| crystal | symmetry | case | theory | remark | result |
|---|---|---|---|---|---|
| HfCoGa5 | P4/mmm | - | r2SCAN+rVV10 | - | DOS within ~0.2 eV of E_F 0.324 states/eV per atom |
| tetragonal Sn3Ge2C | I-4m2 | - | optB88-vdW | - | DOS within ~0.2 eV of E_F 0.125 states/eV per atom |
| Rh3Au | Pm-3m | - | LDA+SOC | - | total magnetic moment per atom 0.00 μB per atom |
| orthorhombic CaSc2PdPt | Cmcm | - | r²SCAN | - | formation enthalpy -0.88 eV atom⁻¹ |
| Eu3InO | Pm-3m | - | HSE06 | - | V/N 27.1 Å³ per atom |
| cubic IrRhHgGa | F-43m | - | PBEsol | without LO-TO splitting | ω_max(Γ) 180 cm^-1 |
| trigonal Y3SbTe2 | P-3m1 | fixed In3SbTe2 cell | optB86b-vdW | - | DOS within ~0.2 eV of E_F 0.511 states/eV per atom |
| cubic ZrCu4Al | F-43m | - | MS2 | doubtful: it includes the strain energy of another functional's geometry | formation enthalpy -0.22 eV atom⁻¹ |